According to HSE06-D3(BJ)//r2SCAN+rVV10, the reaction Ni* + Cl* + H2O(g) → Ni(OH)* + HCl(g) at a top Ni atom (originally bonded to 5 Cl) on NiCl₂(101̄4) (1.44 nm² slab cell) (remark: not checked against measurements) has a reaction energy of the ligand's uptake of 0.41 eV.
According to ωB97M-V//r2SCAN+rVV10, the reaction Al(OCH3)* + F* + CH3OH(g) → Al(OCH3)2* + HF(g) at a top Al atom (originally bonded to 3 O and 3 F) on fluorinated α-Al₂O₃(0001) with 15.3 F/nm² (1.37 nm² slab cell) (remark: not checked against measurements; a state may be metastable) has a reaction energy of the ligand's uptake of 0.21 eV.
At the r2SCAN+rVV10 level, the reaction In* + F* + SiI4(g) → InI* + SiFI3(g) at a top In atom (originally bonded to 6 F) on InF₃(011̄2) (1.17 nm² slab cell) (remark: not checked against measurements) shows a reaction energy of the ligand's uptake of -1.17 eV.
At the RPBE//r2SCAN+rVV10 level, the reaction Hf(hfac)2* + F* + Hhfac(g) → Hf(hfac)3* + HF(g) at a top Hf atom (originally bonded to 5 F and 1 O) on amorphous HfO2 with 6.7 F per nm² (1.19 nm² cell) (remark: not checked against measurements; a state may be metastable; crowded by its periodic images; one patch of a glass that a learned potential made; the surface is metastable, as it has a lower form) shows a reaction energy of the ligand's uptake of 0.96 eV.
According to r2SCAN+rVV10, the reaction Zn(CH3)* + F* + Al(CH3)3(g) → Zn(CH3)2* + AlF(CH3)2(g) at a top Zn atom (originally bonded to 5 F) on ZnF₂(110) (1.65 nm² slab cell) (remark: not checked against measurements; a state may be metastable) has a reaction energy of the ligand's uptake of 0.78 eV.
At the RPBE//r2SCAN+rVV10 level, the reaction Zr* + F* + HNMe2(g) → Zr(NMe2)* + HF(g) at the added Zr atom (originally bonded to 6 F) on β-ZrF₄(100) decorated with a single ZrF₄ unit (1.54 nm² slab cell) (remark: not checked against measurements) shows a reaction energy of the ligand's uptake of 1.07 eV.
At the RPBE//r2SCAN+rVV10 level, the reaction Al* + F* + HI(g) → AlI* + HF(g) at a top Al atom (originally bonded to 5 F) on (011̄2) surface of α-AlF₃ at its pentacoordinate site (1.92 nm² slab cell) (remark: not checked against measurements; a state may be metastable) shows a reaction energy of the ligand's uptake of 1.28 eV.
At the ωB97M-V//r2SCAN+rVV10 level, the reaction Zr(NH3)* + NH3(g) → Zr(NH3)2* at a top Zr atom (originally bonded to 6 F) on (100) face of β-ZrF₄ (1.54 nm² slab cell) (remark: not checked against measurements) shows a reaction energy of the ligand's uptake of -1.13 eV.